First-principles data

## In2B3Se3 (space group P-1), (313) surface
r2SCAN results
γ_surf: 0.25 J/m²